Simulation summary

At the DD-r²SCAN level, Te on Si's site in diamond cubic Si [Fd-3m] (in its lowest form at each charge) shows an E(1+/2+) - E_VBM of 0.64 eV, a linear pressure coefficient of ε(+2/+1) − E_VBM of -6 meV/GPa and a d(EC − ET)/dp, +2/+1 level of -11 meV/GPa. In experiments on Si (Fd-3m), the defect level above the valence band is 0.73 eV (for Te, double donor, Te+/Te2+ (A-center), optical threshold, approximate, photo-ESR). At the hybrid DFT (HSE06) level, interstitial W in InAl7N8 [Cm] (an ordered alloy) (remark: a lower state may be missing; spin-orbit coupling matters here, and is left out; less sure for a partly filled d or f shell; a charge may not be stable; the host's gap may be too narrow; this method missed its lab check) shows an E(4+/5+) - E_VBM of 0.06 eV and an E_CBM - E(4+/5+) of 4.49 eV. At the DD-r²SCAN level, an interstitial tungsten atom (Wᵢ) in hexagonal gallium mononitride (net spin 1 μB at charge +5 and 0 μB at charge +4) (remark: an unsure charge correction) shows an E(4+/5+) - E_VBM of 0.57 eV and an E_CBM - E(4+/5+) of 3.12 eV. According to r²SCAN with HSE06 band edges, a cobalt-for-gallium substitution (CoGa) in GaAl₇N₈ [#8] (an ordered alloy) (remark: less sure for a partly filled d or f shell; the host's gap may be too narrow; this method missed its lab check) has an E(1+/2+) - E_VBM of 0.47 eV, an E_CBM - E(1+/2+) of 4.76 eV, an E(0/1+) - E_VBM of 1.12 eV, a donor ionization energy (0/1+) of 4.11 eV, an acceptor ionization energy (1-/0) of 2.43 eV and an E_CBM - E(1-/0) of 2.80 eV. According to r²SCAN+rVV10 on r²SCAN geometries, an additional ruthenium atom in the amorphous Ga₂O₃ matrix (mean over cells' lowest sites) (remark: not checked against measurements; a learned potential made the glass) has an E(3+/4+) - E_VBM of 0.60 eV. According to r²SCAN+rVV10 with spin–orbit coupling, a single indium atom adsorbed on a suspended InSe monolayer (remark: depends on the cell's size; such values missed their lab check) has an acceptor ionization energy (1-/0) of 2.21 eV, an E_CBM - E(1-/0) of -0.17 eV and a charge-state transition energy E(0/-1) on the absolute vacuum scale of -4.03 eV. At the hybrid DFT (HSE06) level, the N_O defect in a-In-Zn-O (In/Zn = 1/3) (at an O site originally bonded to Zn at 1.93 Å, Zn at 2.02 Å, Zn at 2.03 Å, In at 2.11 Å) (remark: a learned potential made the glass; not checked against measurements, and a related check on crystals missed; one site in one model) shows an E(1-/1+) - E_VBM of 1.40 eV. According to hybrid DFT (HSE06), the N_O defect in a-In-Ga-Zn-O with a cation ratio of In:Ga:Zn = 2:1:3 (at an O site originally bonded to In at 2.19 Å, In at 2.22 Å, In at 2.23 Å, In at 2.25 Å) (remark: a learned potential made the glass; not checked against measurements, and a related check on crystals missed; one site in one model) has an E(1-/1+) - E_VBM of 1.65 eV.